Calculated properties

CdI2-type silicon(IV) sulfide was studied in PBE+D3, where its formation energy equals -0.7 eV/atom. Measurements on SiS2 (Ibam) find a formation enthalpy of -250.6 kJ/mol (298 K).
Cu2CdPbSe4 (space group P4mm) was studied in DFT-LDA (remark: doubtful: it includes the strain energy of another functional's geometry), where its formation energy equals 0.0 eV/atom.
ScMn4Ni5Sn5 (space group R3m) was studied in DFT (PBE), where its formation energy equals -0.2 eV/atom.
Ta5B6 (space group Cmmm) was studied in SevenNet-0 (machine-learned potential), where its formation energy equals -0.8 eV/atom.